| Formula | Space group | Method | E_f [eV/atom] | experiment |
|---|---|---|---|---|
| SnAu₂CdSe₄ | C2/c | DFT (r2SCAN) | -0.30 | - |
| ZnAl2O4 spinel | Fd-3m | DFT (r2SCAN) | -2.91 | formation enthalpy -2071.1 kJ/mol (cubic, 298 K) |
| PrNi2Pd2Al | Cmmm | DFT (r2SCAN) | -0.64 | - |
| AlGeSi3Te | R-3m | r2SCAN+rVV10 | -0.15 | - |
| NbTlSe₃ | P2₁/c | r2SCAN+rVV10 | -0.76 | - |
| BaCdO₄ | P2₁/c | r2SCANh | -1.32 | - |
| coloradoite (mercury telluride) | - | DFT (r2SCAN) | -0.20 | formation enthalpy -7.6 kcal/mol (298 K) |
| AgCa₂O₃ | C2/c | DFT (r2SCAN) | -2.20 | - |
| NiMg₃O₄ | I4/mmm | r2SCAN+U+rVV10 | -2.61 | - |
| Ga₇Y₂La₅O₂₁ | R3 | DFT (r2SCAN) | -2.95 | - |
| bismuth diselenide | C2/m | r2SCAN+rVV10 | -0.35 | - |
| TaSm₄N₅ | C2/m | DFT (r2SCAN) | -1.61 | - |
| Sb₂O₆S | C2/c | DFT (r2SCAN) | -1.38 | - |
| NbTaSrO₄ | Pmc2₁ | hybrid DFT (HSE06) | -2.71 | - |
| SrCa4Ir | I4/m | DFT (r2SCAN) | -0.18 | - |
| alpha-germanium selenide | Pnma | r2SCAN+rVV10 | -0.21 | formation enthalpy -50.3 kJ/mol (298.15 K) |
| lithium orthotantalate | P2/c | DFT (r2SCAN) | -2.71 | - |
| SbNOF₆ | P1̄ | r2SCAN+rVV10 | -1.92 | - |
| CuGeP₂ | Pmc2₁ | DFT (r2SCAN) | -0.07 | - |
| half-Heusler NiTiGe | F4̄3m | r2SCAN+rVV10 | -0.76 | - |
| ZnFeO2 | Fdd2 | r2SCAN+U | -1.52 | - |
| GaZnCaSi₅As₂ | P3̄m1 | DFT (r2SCAN) | -0.37 | - |
| YIrO5 | C2/c | DFT (r2SCAN) | -1.68 | - |
| bismuth sulfide | R3̄m | HSE06+D3 | -0.39 | Bi2S3 (bismuthinite, Pnma): formation enthalpy -0.2966 eV/atom |
| HfYN₂Cl | P3m1 | DFT (r2SCAN) | -2.08 | - |
| CuSrLiSiS₄ | Pc | DFT (r2SCAN) | -1.29 | - |
| Ta₃C | Immm | rev-vdW-DF2 | -0.30 | - |
| NiCoHoB₂ | I4̄m2 | DFT (PBEsol) | -0.58 | - |
| HfGeSi | Fdd2 | r2SCAN+rVV10 | -0.48 | - |
| MoF3 | Pm-3m | r2SCAN+U | -2.77 | - |
| α-Be₁₇Ti₂ | - | DFT (r2SCAN) | -0.21 | - |
| Lu₂BC₂ | I4/mmm | DFT (PBEsol) | -0.53 | - |